free-standing ZrO2 slab (parent phase: tetragonal P42/nmc, orientation: (110), cation layers: 5), indexed on a 3.6 × 3.6 × 5.2 Å cell, bare, held to its symmetry; r²SCAN+rVV10 (remark: not checked against measurements; keeps its phase only while its symmetry is held); E_surf (mean of both faces): 2.22 J m-2; energy with respect to the bulk monoclinic (P21/c) phase: 793.6 meV per cation; energy relative to the most stable structure found for this film: 175 meV per cation; absolute vacuum-level difference between the two surfaces: 0.00 eV
slab model of the orthorhombic Pca21 Hf0.5Zr0.5O2 (010) surface (free-standing, 7 cation layers), polar axis c, Hf and Zr in alternate planes, bare; HSE06 on r²SCAN+rVV10 geometries (remark: not checked against measurements); E_surf (mean of both faces): 1.89 J m-2; energy with respect to the bulk monoclinic (P21/c) phase: 514.3 meV per cation; relative energy of the parent bulk polymorph, referenced to bulk monoclinic P21/c: 66.5 meV per cation; absolute vacuum-level difference between the two surfaces: 0.07 eV
slab model of the orthorhombic Pca21 HfO2 (011) surface (free-standing, 12 cation layers), polar axis c, with 1 × (F⁻ added on the positive face and O replaced by F on the negative face) per 37 Å² cell; LDA on r²SCAN+rVV10 geometries (remark: not checked against measurements); E_surf (mean of both faces, relative to the crystal and free HF and H2O at 0 K): 1.14 J m-2; total energy referenced to the monoclinic (P21/c) bulk crystal and isolated HF and H2O at T = 0 K: 269.5 meV per cation; relative energy of the parent bulk polymorph, referenced to bulk monoclinic P21/c: 48.6 meV per cation; energy of reaction of HF with the clean slab to give surface charges and H2O, per charge pair (negative if downhill): -5.114 eV; vacuum level step across the film (positive-polarization side minus negative-polarization side): 2.04 eV